formula  system  theory  remark  lg of the substrate-to-substrate uptake rate ratio, Mo(110) divided by SiO<sub>2</sub>, T = 150 °C  lg of the substrate-to-substrate uptake rate ratio, Mo(110) divided by SiO<sub>2</sub>, T = 250 °C  lg of the substrate-to-substrate uptake rate ratio, Mo(110) divided by SiO<sub>2</sub>, T = 350 °C
bare Mo(110) versus amorphous SiO2 with 4.1 OH per nm²  initial uptake of tetrakis(dimethylamido)molybdenum after the inhibitor aniline (100 Pa; a layer with a one-molecule gap in each cell wherever it stays), precursor at 10 Pa  transition-state theory on r²SCAN+rVV10 (no better than guessing on published processes)  this method missed its lab check on sticking probabilities; first steps on ideal surfaces, not a film's selectivity; one patch of a glass that a learned potential made; the slab has a lower form; this approach missed its lab check on selectivity; uptake on Mo(110) may be too high; uptake on SiO2 may be too high  -0.3  -1.8  -2.9